Calculated properties

tetragonal MoSi2 was studied in r²SCAN, where its minimum over directions of the r2SCAN phonon-limited resistivity ρ at room temperature equals 11.62 uOhm cm, its ratio of the largest to the smallest principal resistivity calculated with r2SCAN equals 1.44, its phonon contribution to the resistivity at 77 K (Ziman formula, r2SCAN meta-GGA) equals 1.03 uOhm cm, its phonon-limited (1/ρ)(dρ/dT) at room temperature from r2SCAN equals 0.433 % per K, its r2SCAN Drude scattering time τ at room temperature equals 63.0 fs and its intraband plasma energy at the r2SCAN level equals 2.31 eV. Hf2CN in No. 166 was studied in r²SCAN, where its minimum over directions of the r2SCAN phonon-limited resistivity ρ at room temperature equals 10.61 uOhm cm. Within r²SCAN, antiperovskite La3PbC is found to have a minimum over directions of the r2SCAN phonon-limited resistivity ρ at room temperature of 98.22 uOhm cm. Within r²SCAN, ZrRu3C in No. 221 is found to have a minimum over directions of the r2SCAN phonon-limited resistivity ρ at room temperature of 11.53 uOhm cm. Within r²SCAN, SrZn5 in No. 191 is found to have a minimum over directions of the r2SCAN phonon-limited resistivity ρ at room temperature of 11.29 uOhm cm. Sc6Te2S in No. 14 was studied in r²SCAN, where its minimum over directions of the r2SCAN phonon-limited resistivity ρ at room temperature equals 169.68 uOhm cm. ErPtGe in Pnma was studied in r²SCAN, where its minimum over directions of the r2SCAN phonon-limited resistivity ρ at room temperature equals 22.82 uOhm cm, its ratio of the largest to the smallest principal resistivity calculated with r2SCAN equals 1.99, its phonon contribution to the resistivity at 77 K (Ziman formula, r2SCAN meta-GGA) equals 6.56 uOhm cm, its phonon-limited (1/ρ)(dρ/dT) at room temperature from r2SCAN equals 0.347 % per K, its r2SCAN Drude scattering time τ at room temperature equals 8.5 fs and its intraband plasma energy at the r2SCAN level equals 4.19 eV. Zr6ON2 in No. 58 was studied in r²SCAN, where its minimum over directions of the r2SCAN phonon-limited resistivity ρ at room temperature equals 115.29 uOhm cm. Sc3Cu4Si4 in No. 71 was studied in r²SCAN, where its minimum over directions of the r2SCAN phonon-limited resistivity ρ at room temperature equals 11.78 uOhm cm and its density × phonon-limited electrical resistivity at room temperature equals 84.1 μΩ cm g/cm³. Within r²SCAN, ZrTi2Ni in No. 63 is found to have a minimum over directions of the r2SCAN phonon-limited resistivity ρ at room temperature of 36.27 uOhm cm, a ratio of the largest to the smallest principal resistivity calculated with r2SCAN of 2.31, a phonon contribution to the resistivity at 77 K (Ziman formula, r2SCAN meta-GGA) of 7.13 uOhm cm, a phonon-limited (1/ρ)(dρ/dT) at room temperature from r2SCAN of 0.365 % per K, a r2SCAN Drude scattering time τ at room temperature of 11.8 fs and an intraband plasma energy at the r2SCAN level of 2.97 eV. ScGa2 in Cmmm was studied in r²SCAN, where its minimum over directions of the r2SCAN phonon-limited resistivity ρ at room temperature equals 16.75 uOhm cm. Th3B2C3 in No. 10 was studied in r²SCAN, where its minimum over directions of the r2SCAN phonon-limited resistivity ρ at room temperature equals 33.27 uOhm cm. Within r²SCAN, Pt2RhGe in No. 69 is found to have a minimum over directions of the r2SCAN phonon-limited resistivity ρ at room temperature of 50.67 uOhm cm. Within r²SCAN, Ta6W5Ir in No. 12 is found to have a minimum over directions of the r2SCAN phonon-limited resistivity ρ at room temperature of 7.81 uOhm cm, a ratio of the largest to the smallest principal resistivity calculated with r2SCAN of 1.25, a phonon contribution to the resistivity at 77 K (Ziman formula, r2SCAN meta-GGA) of 1.25 uOhm cm, a phonon-limited (1/ρ)(dρ/dT) at room temperature from r2SCAN of 0.363 % per K, a r2SCAN Drude scattering time τ at room temperature of 23.6 fs and an intraband plasma energy at the r2SCAN level of 4.93 eV. Ta8InC4 in C2/m was studied in r²SCAN, where its minimum over directions of the r2SCAN phonon-limited resistivity ρ at room temperature equals 42.47 uOhm cm. ScIrGe in No. 62 was studied in r²SCAN, where its minimum over directions of the r2SCAN phonon-limited resistivity ρ at room temperature equals 70.44 uOhm cm. Within r²SCAN, Th2Cu7Al3 in No. 10 is found to have a minimum over directions of the r2SCAN phonon-limited resistivity ρ at room temperature of 22.29 uOhm cm. Hf3GaC2 in No. 194 was studied in r²SCAN, where its minimum over directions of the r2SCAN phonon-limited resistivity ρ at room temperature equals 15.47 uOhm cm, its ratio of the largest to the smallest principal resistivity calculated with r2SCAN equals 5.42, its phonon contribution to the resistivity at 77 K (Ziman formula, r2SCAN meta-GGA) equals 3.88 uOhm cm, its phonon-limited (1/ρ)(dρ/dT) at room temperature from r2SCAN equals 0.371 % per K, its r2SCAN Drude scattering time τ at room temperature equals 15.1 fs and its intraband plasma energy at the r2SCAN level equals 3.90 eV. FeNiAl5 in Amm2 was studied in r²SCAN, where its minimum over directions of the r2SCAN phonon-limited resistivity ρ at room temperature equals 34.97 uOhm cm. TiV5C6 in No. 12 was studied in r²SCAN, where its minimum over directions of the r2SCAN phonon-limited resistivity ρ at room temperature equals 39.75 uOhm cm. Ni3B in No. 62 was studied in r²SCAN, where its minimum over directions of the r2SCAN phonon-limited resistivity ρ at room temperature equals 14.05 uOhm cm. In2S in No. 164 was studied in r²SCAN, where its minimum over directions of the r2SCAN phonon-limited resistivity ρ at room temperature equals 43.82 uOhm cm, its ratio of the largest to the smallest principal resistivity calculated with r2SCAN equals 1.39, its phonon contribution to the resistivity at 77 K (Ziman formula, r2SCAN meta-GGA) equals 10.90 uOhm cm, its phonon-limited (1/ρ)(dρ/dT) at room temperature from r2SCAN equals 0.346 % per K, its r2SCAN Drude scattering time τ at room temperature equals 3.8 fs and its intraband plasma energy at the r2SCAN level equals 4.87 eV. orthorhombic Ag3Sn was studied in r²SCAN, where its minimum over directions of the r2SCAN phonon-limited resistivity ρ at room temperature equals 8.07 uOhm cm, its ratio of the largest to the smallest principal resistivity calculated with r2SCAN equals 1.41, its phonon contribution to the resistivity at 77 K (Ziman formula, r2SCAN meta-GGA) equals 2.06 uOhm cm, its phonon-limited (1/ρ)(dρ/dT) at room temperature from r2SCAN equals 0.343 % per K, its r2SCAN Drude scattering time τ at room temperature equals 11.7 fs and its intraband plasma energy at the r2SCAN level equals 6.59 eV. TiV2C3 in No. 12 was studied in r²SCAN, where its minimum over directions of the r2SCAN phonon-limited resistivity ρ at room temperature equals 32.83 uOhm cm.